## Mg2CoH5 (P4/nmm), Fe substituting for Co, 1 in 8
GGA-PBEsol results
remark: doubtful: the moment doesn't fit the electron count, so bands are partly filled on this k-mesh
net spin magnetization integrated over the cell: 0.574 Bohr magnetons
largest on-site spin moment: 0.199 Bohr magnetons

## AgCa2Se4Y (P2/m, monoclinic), substitutional P on the Se site (next to 2 Ag, 3 Ca and 1 Y), 1 out of 16
SOGGA11 results
remark: doubtful: the moment doesn't fit the electron count, so bands are partly filled on this k-mesh
net spin magnetization integrated over the cell: 0.556 Bohr magnetons
largest on-site spin moment: 0.090 Bohr magnetons

## tetragonal O3PbTi, substitutional Re on the Pb site, 1 out of 8
GGA-PBEsol results
net spin magnetization integrated over the cell: 3 Bohr magnetons
largest on-site spin moment: 1.289 Bohr magnetons

## Al2B5N7 (R3m), C substituting for N (site 4 of 7), 3.57% C
rev-vdW-DF2 results
remark: doubtful
net spin magnetization integrated over the cell: 0.163 Bohr magnetons
largest on-site spin moment: 0.016 Bohr magnetons

## AlAsGa5Sb5 (Pm, monoclinic), neutral F interstitial defect, simulation box of 24 atoms
GGA-PBEsol results
remark: doubtful: the moment doesn't fit the electron count, so bands are partly filled on this k-mesh
net spin magnetization integrated over the cell: 0.630 Bohr magnetons
largest on-site spin moment: 0.104 Bohr magnetons

## Mg25Mn2Se27 (R3m, rhombohedral), long dopant–dopant distance
GGA-PBEsol results
net spin magnetization integrated over the cell: 10 Bohr magnetons
largest on-site spin moment: 4.257 Bohr magnetons
energy of the pair relative to the two isolated defects: -0.002 eV

## WMo3SSe7 (Pm), Fe substituting for Mo (site 1 of 3), 1 in 12
r²SCAN results
net spin magnetization integrated over the cell: 2 Bohr magnetons
largest on-site spin moment: 1.930 Bohr magnetons

## MgO (Fm-3m), Au substituting for Mg, 1 in 16
mTASK results
net spin magnetization integrated over the cell: 1.001 Bohr magnetons
largest on-site spin moment: 0.519 Bohr magnetons

## C2N4SrZn (P21/m, monoclinic), substitutional S on the N site (site 2 of 3), 1 out of 16
LDA results
net spin magnetization integrated over the cell: 0.999 Bohr magnetons
largest on-site spin moment: 0.232 Bohr magnetons

## benitoite-type BaO9Si4, substitutional H on the O site (3-fold site), 1 out of 18
r²SCAN results
net spin magnetization integrated over the cell: 1 Bohr magnetons
largest on-site spin moment: 0.075 Bohr magnetons

## AgRhF4 (Cmmm), Pd substituting for Rh, 25% Pd
r²SCAN+rVV10 results
remark: doubtful
net spin magnetization integrated over the cell: 1 Bohr magnetons

## CdS6Se2Zn7 (Cm, monoclinic), substitutional Sb on the S site (site 1 of 6), 1 out of 12
r²SCAN+D4 results
remark: doubtful: the moment doesn't fit the electron count, so bands are partly filled on this k-mesh
net spin magnetization integrated over the cell: 0.778 Bohr magnetons
largest on-site spin moment: 0.207 Bohr magnetons

## ordered HgSe0.75Te0.25 (Pmn21, orthorhombic), neutral Hg vacancy (site 1 of 3), simulation box of 32 atoms
GGA-PBEsol results
remark: doubtful: the moment doesn't fit the electron count, so bands are partly filled on this k-mesh
net spin magnetization integrated over the cell: 1.094 Bohr magnetons
largest on-site spin moment: 0.055 Bohr magnetons

## Ta2RuNiSi2 (R3m), neutral Si-on-Ni antisite, 24-atom cell
SCAN+rVV10 results
net spin magnetization integrated over the cell: 0.001 Bohr magnetons
largest on-site spin moment: 0.001 Bohr magnetons

## CdO3Zn2 (Cc, monoclinic), substitutional N on the O site (site 1 of 3), 1 out of 18
r²SCAN results
net spin magnetization integrated over the cell: 1 Bohr magnetons
largest on-site spin moment: 0.532 Bohr magnetons

## AsBiCoO5 (P-1, triclinic), neutral Li interstitial defect, simulation box of 32 atoms
r²SCAN+rVV10 results
net spin magnetization integrated over the cell: 11 Bohr magnetons
largest on-site spin moment: 2.616 Bohr magnetons